{"compound": "ZnCo2Lu3", "space_group": "#123", "method": "HSE06", "remark": "doubtful", "shear modulus (Hill average) [GPa]": 50.41, "Young's modulus (Hill average) [GPa]": 121.6, "elastic constant C11 [GPa]": 135.8, "elastic constant C12 [GPa]": 28.73, "elastic constant C13 [GPa]": 43.88, "elastic constant C33 [GPa]": 115.1}
{"compound": "ordered Ba0.5Ca0.5HfO3", "space_group": "#225", "method": "PBEsol", "mean electron mass [m_e]": 0.49}
{"compound": "Nb2W3S2Se8", "space_group": "P3m1", "method": "r²SCAN+rVV10", "density [g/cm³]": 7.673, "mean distance to the nearest neighbour [Å]": 2.534, "lattice constant a [Å]": 3.379, "lattice constant c [Å]": 31.38, "mean distance from the W site to its 6 nearest neighbours [Å]": 2.532}
{"compound": "Nb2Ru2GeSi", "space_group": "Pmc21", "method": "r²SCAN", "density [g/cm³]": 8.947, "mean distance to the nearest neighbour [Å]": 2.513, "lattice constant a [Å]": 3.899, "lattice constant b [Å]": 7.325, "lattice constant c [Å]": 6.351, "mean distance from the Ru site to its 4 nearest neighbours [Å]": 2.434}
{"compound": "HgMn3S2Se2", "space_group": "#160", "method": "PBEsol", "density of states within about 0.2 eV of the Fermi level [states/eV per atom]": 0.335, "spin polarisation near the Fermi level [%]": -61.97, "largest spin moment on one atom [μB]": 4.307}
{"compound": "CsGeO6Cl", "space_group": "#149", "system": "uniaxial strain ε = +1.6% along [11-20]", "method": "mBEEF", "remark": "doubtful", "hole mass (harmonic mean over directions) [m_e]": 6.403}
{"compound": "FeBe4Ge", "space_group": "#216", "method": "MACE-MPA-0 (machine-learned potential)", "energy of formation [eV/atom]": -0.07}
{"compound": "CuMgBa6", "space_group": "#139", "method": "vdW-DF-cx", "density of states within about 0.2 eV of the Fermi level [states/eV per atom]": 1.278}
{"compound": "fergusonite NbLuO4", "method": "PBEsol", "volume [Å³/atom]": 11.7}
{"compound": "MnCrAs", "space_group": "#129", "method": "PET-OMat-S (machine-learned potential)", "volume [Å³/atom]": 14.4}
{"compound": "BiY2C2", "space_group": "#139", "system": "with the lattice vectors of Y2BiO2", "method": "PBEsol", "density of states within about 0.2 eV of the Fermi level [states/eV per atom]": 0.753}
{"compound": "Hf2SiPTe2", "space_group": "#115", "method": "optB88-vdW", "density of states within about 0.2 eV of the Fermi level [states/eV per atom]": 0.213}
{"compound": "BaGe4O9", "space_group": "#150", "system": "biaxially strained by +1.6% in the (11-20) plane, cell otherwise fixed", "method": "MACE-MPA-0 (machine-learned potential)", "energy relative to the unstrained cell [meV/atom]": 4.589, "mean in-plane stress, positive in tension [GPa]": 3.225}
{"compound": "Lu2S2Te", "space_group": "P-3m1", "method": "PBEsol", "bulk modulus [GPa]": 70}
{"compound": "Au8Ba2Bi3As", "space_group": "Pm", "method": "MACE-MPA-0 (machine-learned potential)", "remark": "doubtful: it relaxed to a cell whose proportions differ from the given one's by over 8%", "bulk modulus [GPa]": 37}
{"compound": "InZnNi6", "space_group": "#187", "system": "ferromagnetic (0001) planes stacked antiferromagnetically", "method": "r²SCAN", "density of states within about 0.2 eV of the Fermi level [states/eV per atom]": 0.832, "spin polarisation near the Fermi level [%]": -64.21, "largest spin moment on one atom [μB]": 0.440, "energy relative to the ferromagnetic start [meV per Ni atom]": 0.00}
{"compound": "SnLi2Te3", "space_group": "#44", "method": "r²SCAN", "volume [Å³/atom]": 32.6}
{"compound": "Al7Ni5", "space_group": "#38", "method": "HSE06", "density of states within about 0.4 eV of the Fermi level [states/eV per atom]": 0.308}
{"compound": "PbTa3", "space_group": "#121", "system": "biaxially strained by -3% in the (110) plane", "method": "r²SCAN", "strain normal to the (110) plane [%]": 3.849}
{"compound": "Cr2Ru", "space_group": "P-3m1", "method": "vdW-DF", "remark": "doubtful: it includes the strain energy of another functional's geometry", "energy of formation [eV/atom]": 0.13}
{"compound": "BaSrZrTaO6", "space_group": "I-4m2", "method": "r²SCAN", "density of states within about 0.4 eV of the Fermi level [states/eV per atom]": 0.196}
{"compound": "ScLuY2S6", "space_group": "#12", "method": "HSE06", "computed smallest direct gap [eV]": 1.864}
{"compound": "γ-ZrH", "space_group": "#131", "system": "biaxially strained by +1.6% in the (001) plane", "method": "rSCAN", "density of states within about 0.2 eV of the Fermi level [states/eV per atom]": 0.459, "energy relative to the unstrained cell [meV/atom]": 3.475, "mean in-plane stress, positive in tension [GPa]": 2.718}
{"compound": "Fe2InO", "space_group": "I41/amd", "method": "BEEF-vdW", "remark": "not the ground state", "energy of formation [eV/atom]": -0.20}